Computed values

Q: What does GGA-PBEsol give for TaAs (tantalum arsenide) (I4_1md, No. 109) (+3% biaxial strain parallel to (110))?
A: The ε_zz (z normal to the (110) plane) is -1.186 %.